Computed values

Crystal  System  Method  Remark  ¹⁷O quadrupolar coupling constant C_Q [MHz]
In-Ga-O in the amorphous phase (In:Ga at. ratio 1:5)  O atom (bonded to 3 Ga; 2.69 Å from the defect) at an O vacancy (charge 0; the missing O was bonded to 3 Ga; nearest metals Ga at 1.5 Å, Ga at 1.8 Å, Ga at 2.1 Å, Ga at 3.2 Å and Ga at 3.5 Å)  LAK on r2SCAN geometries  such values missed their lab check; a learned potential made the glass  4.66